DFT results

1. PbGe$_{2}$Br$_{6}$ in #12, nanosheet, 2 layers: mBEEF electron affinity 4.2 eV
2. MoSSe in #58, nanosheet, 2 layers: HISS+SOC electron affinity 4.0 eV
3. KAsF6 in R-3m, (11-20) surface, 3.7 Å film: DFT-r2SCAN electron affinity 2.9 eV
4. In$_{2}$AlN$_{3}$(100) surface in #119, 5.1 Å film: HSE12 electron affinity 4.1 eV
5. La5P4As in Immm, (010) surface, 12.0 Å film: HISS+SOC (remark: doubtful: this k-mesh is coarse for a metal) electron affinity 3.7 eV
6. Hg$_{3}$ZrSe$_{2}$Br$_{6}$(001) surface in #14, 20.3 Å film: mBEEF electron affinity 4.8 eV
7. TlHCl$_{2}$ in #11, nanosheet, 2 layers: DFT-PBEsol electron affinity 3.6 eV
8. WMoS$_{3}$Se in #31, nanosheet, 3 layers: r²SCAN+D3(BJ) (remark: doubtful) electron affinity 5.0 eV